{"formula": "1T-tantalum disulfide", "case": "sheet, 3-layer", "xc": "PBE+D3(BJ)", "cleavage energy Ecl [J m-2]": 0.6}
{"formula": "α-tin monoxide", "case": "sheet, layer count 1", "xc": "rev-vdW-DF2", "cleavage energy Ecl [J m-2]": 0.4}
{"formula": "NbSSe", "sg": "P3m1", "case": "sheet, 1 layer", "xc": "PBE+D3(BJ)", "cleavage energy Ecl [J m-2]": 0.6}
{"formula": "1T-titanium diselenide", "sg": "P3̄m1", "case": "sheet, 2-layer", "xc": "PBE+D3(BJ)", "cleavage energy Ecl [J m-2]": 0.6}
{"formula": "monoclinic indium monoselenide", "case": "sheet, 2-layer", "xc": "PET-MAD-S 1.6+D3(BJ) (machine-learned potential)", "cleavage energy Ecl [J m-2]": 0.4}
{"formula": "beta-gallium selenide", "sg": "P6₃/mmc", "case": "sheet, 2-layer", "xc": "LDA", "cleavage energy Ecl [J m-2]": 0.1}
{"formula": "HfSSe", "sg": "P3m1", "case": "sheet, 3-layer", "xc": "PBE+D3(BJ)", "cleavage energy Ecl [J m-2]": 0.4}
{"formula": "CdTeMoO₆", "sg": "P4̄2₁m", "case": "sheet, layer count 1", "xc": "r2SCAN+D3(BJ)", "cleavage energy Ecl [J m-2]": 0.6}
{"formula": "2H-molybdenum ditelluride", "case": "sheet, layer count 1", "xc": "r2SCAN+rVV10", "cleavage energy Ecl [J m-2]": 0.4}
{"formula": "SnSSe", "sg": "Pmn2₁", "case": "sheet, layer count 1", "xc": "PET-OMat-S+D3(BJ) (machine-learned potential)", "cleavage energy Ecl [J m-2]": 0.3}
{"formula": "Bi₂Sb₄Te₉", "sg": "Cm", "case": "sheet, 2-layer", "xc": "MACE-MPA-0+D3(BJ) (machine-learned potential)", "cleavage energy Ecl [J m-2]": 0.5}
{"formula": "antimony trisulfide", "sg": "R3̄m", "case": "sheet, 2-layer", "xc": "SevenNet-l3i5+D3(BJ) (machine-learned potential)", "cleavage energy Ecl [J m-2]": 0.4}
{"formula": "BiSb₃Te₆", "sg": "Pm", "case": "sheet, layer count 1", "xc": "PBE+D3(BJ)", "cleavage energy Ecl [J m-2]": 0.5}
{"formula": "VSSe", "sg": "P63mc", "case": "sheet, 3 layers", "xc": "PBE+D3(BJ)", "cleavage energy Ecl [J m-2]": 0.6}
{"formula": "WMoS3Se", "sg": "Pm", "case": "sheet, 2 layers", "xc": "PBE+D3(BJ)", "cleavage energy Ecl [J m-2]": 0.6}
{"formula": "BAs", "sg": "P-6m2", "case": "sheet, 1 layer", "xc": "rev-vdW-DF2", "cleavage energy Ecl [J m-2]": 0.3}
{"formula": "Pd2TeSe3", "sg": "P21", "case": "sheet, 1 layer", "xc": "rev-vdW-DF2", "cleavage energy Ecl [J m-2]": 0.5}
{"formula": "PbGeSi₆C₆Sn₂", "sg": "Pm", "case": "sheet, 2-layer", "xc": "rVV10", "cleavage energy Ecl [J m-2]": 0.4}
{"formula": "MoSSe", "sg": "P63mc", "case": "sheet, 4 layers", "xc": "CHGNet 0.3.0+D3(BJ) (machine-learned potential)", "cleavage energy Ecl [J m-2]": 0.5}
{"formula": "bismoclite (bismuth oxychloride)", "case": "sheet, 2-layer", "xc": "MACE-MPA-0+D3(BJ) (machine-learned potential)", "cleavage energy Ecl [J m-2]": 0.4}
{"formula": "YLuCl6", "sg": "C2", "case": "sheet, 4 layers", "xc": "PET-MAD-S 1.6+D3(BJ) (machine-learned potential)", "cleavage energy Ecl [J m-2]": 0.2}
{"formula": "3R-niobium diselenide", "case": "sheet, 4-layer", "xc": "PBE+D3(BJ)", "cleavage energy Ecl [J m-2]": 0.6}
{"formula": "WMoTe₄", "sg": "Pm", "case": "sheet, layer count 1", "xc": "PBE+D3(BJ)", "cleavage energy Ecl [J m-2]": 0.6}
{"formula": "TiPBr", "sg": "P3m1", "case": "sheet, layer count 1", "xc": "rVV10", "cleavage energy Ecl [J m-2]": 0.4}